Relaxed structures from a DFT study of the reaction SiH(CH3)3* → Si(CH3)3* + H* on Ir(111) precovered with 7.8 Cl per nm²

They can include metastable forms and reference structures, such as a clean host or a free molecule. Learned potentials proposed many of the starting structures, and made any amorphous part.

A slab (Cl8Ir96), relaxed in rev-vdW-DF2 with the first 64 atoms held:
104
Lattice="10.9144 0 0 -5.4572 9.4522 0 0 0 30" pbc="T T F"
Ir 1.364 0.788 6
Ir 4.093 0.788 6
Ir 6.822 0.788 6
Ir 9.55 0.788 6
Ir 0 3.151 6
Ir 2.729 3.151 6
Ir 5.457 3.151 6
Ir 8.186 3.151 6
Ir -1.364 5.514 6
Ir 1.364 5.514 6
Ir 4.093 5.514 6
Ir 6.822 5.514 6
Ir -2.729 7.877 6
Ir 0 7.877 6
Ir 2.729 7.877 6
Ir 5.457 7.877 6
Ir 0 0 8.228
Ir 2.729 0 8.228
Ir 5.457 0 8.228
Ir 8.186 0 8.228
Ir -1.364 2.363 8.228
Ir 1.364 2.363 8.228
Ir 4.093 2.363 8.228
Ir 6.822 2.363 8.228
Ir -2.729 4.726 8.228
Ir 0 4.726 8.228
Ir 2.729 4.726 8.228
Ir 5.457 4.726 8.228
Ir -4.093 7.089 8.228
Ir -1.364 7.089 8.228
Ir 1.364 7.089 8.228
Ir 4.093 7.089 8.228
Ir 0 1.575 10.456
Ir 2.729 1.575 10.456
Ir 5.457 1.575 10.456
Ir 8.186 1.575 10.456
Ir -1.364 3.938 10.456
Ir 1.364 3.938 10.456
Ir 4.093 3.938 10.456
Ir 6.822 3.938 10.456
Ir -2.729 6.301 10.456
Ir 0 6.301 10.456
Ir 2.729 6.301 10.456
Ir 5.457 6.301 10.456
Ir -4.093 8.665 10.456
Ir -1.364 8.665 10.456
Ir 1.364 8.665 10.456
Ir 4.093 8.665 10.456
Ir 1.364 0.788 12.684
Ir 4.093 0.788 12.684
Ir 6.822 0.788 12.684
Ir 9.55 0.788 12.684
Ir 0 3.151 12.684
Ir 2.729 3.151 12.684
Ir 5.457 3.151 12.684
Ir 8.186 3.151 12.684
Ir -1.364 5.514 12.684
Ir 1.364 5.514 12.684
Ir 4.093 5.514 12.684
Ir 6.822 5.514 12.684
Ir -2.729 7.877 12.684
Ir 0 7.877 12.684
Ir 2.729 7.877 12.684
Ir 5.457 7.877 12.684
Ir 2.735 0.013 14.911
Ir 1.354 2.349 14.903
Ir 4.116 2.349 14.906
Ir 6.833 2.341 14.949
Ir -1.359 2.365 14.885
Ir -2.727 4.728 14.858
Ir 0.017 4.717 14.938
Ir 2.737 4.736 14.905
Ir 5.452 4.705 14.947
Ir -4.087 7.078 14.923
Ir -1.358 7.084 14.925
Ir 1.352 7.082 14.897
Ir 4.11 7.08 14.891
Ir 2.732 9.448 14.883
Ir 5.466 9.428 14.945
Ir 0.004 9.435 14.96
Ir -2.724 6.26 17.045
Ir 0.002 1.575 17.106
Ir 2.726 1.565 17.058
Ir 8.22 1.572 17.09
Ir -1.356 3.944 17.052
Ir 1.355 3.938 17.075
Ir 4.118 3.94 17.081
Ir 6.833 3.921 17.082
Ir 2.736 6.27 17.057
Ir 5.469 6.282 17.149
Ir 4.132 8.632 17.05
Ir -4.077 8.673 17.112
Ir -1.365 8.67 17.108
Ir 1.351 8.661 17.075
Ir 5.486 1.557 17.154
Ir 0.008 6.287 17.153
Cl 2.697 3.173 19.004
Cl 8.162 4.607 19.021
Cl 2.712 7.878 18.955
Cl -2.732 8.558 19.139
Cl 9.628 1.507 19.157
Cl 5.634 1.507 19.467
Cl 0.035 6.199 19.474
Cl 5.407 6.212 19.471
